DFT results

DD-RSH-CAM predicts that a La_In center in ordered In0.25Al0.75As (space group P-43m) (ordered alloy) (remark: a charge may not be stable) has a highest stable charge of 1 e and a lowest stable charge of 0.00 e. r2SCAN predicts that S on C's site in 4H-SiC (space group P63mc) (4H polytype, charge +2, C3v symmetry, atom: the defect's S, with 4 Si as neighbours) has a single-atom (Einstein) wavenumber (stiffest axis, with all other atoms held) of 413 cm-1, a single-atom (Einstein) wavenumber (middle axis, with all other atoms held) of 412 cm-1 and a single-atom (Einstein) wavenumber (softest axis, with all other atoms held) of 411 cm-1. harmonic transition-state theory on RPBE//rev-vdW-DF2 predicts that the reaction Ti(N(CH3)2)2Cl2* → Ti(N(CH3)2)2Cl* + Cl* on Al-terminated γ-TiAl(110) precovered with 3.7 CH3CH(CH2)CH3 per nm² (1.37 nm² cell) (remark: the surface itself rearranges; may include the slab's own magnetism; the layer rearranges into a higher form than its reference, and a lower one may exist; may include a further rebuilding of the surface; getting through the layer probably has a higher barrier; may be too fast, as any rise to the separated fragments isn't counted) has a log10 of the reaction probability per collision from the gas (300 °C, if the layer doesn't block it) of -51.1. r²SCAN+rVV10 gives the reaction In(CH3)2* + H* → InCH3* + CH4(g) (elimination from an adsorbed fragment; the group's CH3 leaves with the other site's H) at two bonded surface atoms (In-H and N-In(CH3)2) on otherwise adsorbate-free InN(10-10) surface (1.61 nm² supercell) (remark: the surface rearranged as it relaxed) a Bader charge of the reacting H atom at the transition state of -0.04 e and a Bader charge of the reacting C atom at the transition state of -0.36 e.